DFT results

Crystal & Symmetry & Case & Functional & Remark & Substitution energy [eV] \\
\hline
CrPt6In & P4/mmm & Cu at the Cr position (CuCr), 1 in 4 & PBEsol & - & 0.49 \\
Sc4AuZn3 & P4/mmm & Mg substituting for Zn (site 3 of 3), 1 in 12 & r²SCAN-L & doubtful: it includes the strain energy of another functional's geometry & 0.71 \\
RhPtSi & F-43m & Au at the Pt position (AuPt), 1 in 8 & optB88-vdW & doubtful: it includes the strain energy of another functional's geometry & 0.97 \\
Sc5Fe2Cu & Fmmm & Au at the Cu position (AuCu), 1 in 4 & r²SCAN+rVV10+SOC & doubtful: it includes the strain energy of another functional's geometry & -1.78 \\
CaNi4B & P6/mmm & Ga at the B position (GaB), 1 in 6 & MS-PBEl & doubtful: it includes the strain energy of another functional's geometry & 0.95 \\
GaAl2PSb2 & P1 & Se substituting for Sb (site 2 of 4), 1 in 8 & r²SCAN & doubtful & -0.40 \\
TaMoN & P4/nmm & Cr substituting for Mo, 1 in 8 & MACE-MPA-0 (machine-learned potential) & - & 0.39 \\
Sr5RhAg2 & P-1 & Pt at the Rh position (PtRh), 1 in 4 & LDA & doubtful: it includes the strain energy of another functional's geometry & -1.24 \\
Sn3AsTe2 & P-1 & Cl at the Te position (ClTe), 1 in 12 & PBEsol & - & -0.84 \\
SrLa3Ti4O12 & Pmm2 & F at the O position (FO) (site 2 of 6), 1 in 24 & SevenNet-l3i5 (machine-learned potential) & - & 0.59 \\
NiCo2O4 & Imma & Zn at the Co position (ZnCo) (6-fold site), 1 in 8 & HSE06 & doubtful: the run may have ended in a false, metastable or unconverged electronic or spin state & 1.65 \\
Fe2TlS2 & I4/mmm & Ni substituting for Fe, 1 in 10 & LDA & doubtful: it includes the strain energy of another functional's geometry & 0.77 \\
Ba2RuInO6 & Fm-3m & N at the O position (NO), 1 in 18 & r²SCAN & not the ground state & 4.13 \\
Nb2CoNi3 & P6_3/mmc & Fe at the Co position (FeCo), 1 in 6 & PBEsol & - & 0.03 \\
BaTl2S2 & R-3m & In at the Tl position (InTl), 1 in 14 & HSE06 & doubtful: it includes the strain energy of another functional's geometry & 0.16 \\
A15 Ta3Sn & - & La at the Ta position (LaTa), 1 in 24 & LDA & doubtful: it includes the strain energy of another functional's geometry & 2.05 \\
PtNiAl3 & P3m1 & Ir at the Pt position (IrPt), 1 in 6 & PBEsol & - & 0.43 \\
In4Ga2AsSb5 & P3m1 & Pb substituting for In (site 2 of 4), 1 in 12 & HSE06 & doubtful: it includes the strain energy of another functional's geometry & 1.12 \\
LaAu7Zn5 & C2 & Cu at the Au position (CuAu) (next to 9 Au, 1 La and 4 Zn), 1 in 14 & r²SCAN & - & 0.52 \\
HfPd5Al & P4/mmm & Au at the Pd position (AuPd) (12-fold site), 1 in 20 & r²SCAN & - & 0.34 \\
ScOCl & - & Br substituting for Cl in a sheet, 1 in 8 & HSE06 & - & 0.46 \\
In5GaP5As & P3m1 & C substituting for P (site 4 of 5), 1 in 20 & HSE06 & doubtful: it includes the strain energy of another functional's geometry & 3.63 \\
ZnN6 & P1 & In at the Zn position (InZn), 1 in 4 & BLYP+D3 & doubtful: it includes the strain energy of another functional's geometry & 1.18 \\
HfWSi & Pnma & Cr at the W position (CrW), 1 in 8 & LAK & doubtful: it includes the strain energy of another functional's geometry & 0.67 \\
Pd2Sn3 & P63/mmc & In substituting for Pd, 1 in 12 & PET-MAD-S 1.6 (machine-learned potential) & - & 1.13 \\
Sn2Ge3S2Se3 & Cm & Pb at the Ge position (PbGe) (site 1 of 3), 1 in 9 & vdW-DF-C09 & doubtful: it includes the strain energy of another functional's geometry & -0.43 \\
Ti2In & Cmcm & Ga at the In position (GaIn), 1 in 12 & PBEsol & - & -0.48 \\
L12 TaCo3 & Pm-3m & Sr at the Ta position (SrTa), 1 in 8 & r²SCAN & - & 5.54 \\
ScAgSnS4 & Imma & Cl substituting for S (next to 1 Ag, 1 Sc and 2 Sn), 1 in 16 & r²SCAN+SOC & doubtful: it includes the strain energy of another functional's geometry & -0.53 \\
Nb3Se4 & P6_3/m & Pd at the Nb position (PdNb), 1 in 12 & SOGGA & doubtful: it includes the strain energy of another functional's geometry & 1.83 \\
MgYAl4 & P-3m1 & Au substituting for Mg, 1 in 6 & AM05 & doubtful: it includes the strain energy of another functional's geometry & -0.04 \\
ScTaCr4 & F-43m & Hf at the Sc position (HfSc), 1 in 4 & PBEsol & - & -0.63 \\